Computed values

diamond cubic Si in Fd-3m, Cr on Si's site, charge -1, spin 3/2, about C3v symmetry, nucleus: Si with 4 Si at 2.36 Å, 5.95 Å from the atom with the most spin, mean of 6 alike / PBEsol on HSE06 geometries (remark: the isotropic part lacks core polarization) / isotropic hyperfine interaction with the ²⁹Si nucleus 0.59 MHz / ²⁹Si dipolar hyperfine coupling T (A∥ = a<sub>iso</sub> + 2T) 0.29 MHz